[rev-vdW-DF2] Sb₂S₃ (R3̄m, rhombohedral): elastic stiffness constant C33 = 45.24 GPa, elastic stiffness constant C44 = 27.51 GPa
[DFT-PBE] GaAlSb2 (R3m): elastic stiffness constant C33 = 95.86 GPa, elastic stiffness constant C44 = 25.45 GPa, VRH Poisson's ratio = 0.245, empirical-model Hv = 4.361 GPa, polycrystalline longitudinal sound velocity = 4.273 km s⁻¹, speed of sound (shear waves, polycrystal) = 2.482 km s⁻¹; vs expt.: Al0.5Ga0.5Sb (alloy, F-43m): Knoop hardness 335 kgf/mm² (polycrystal)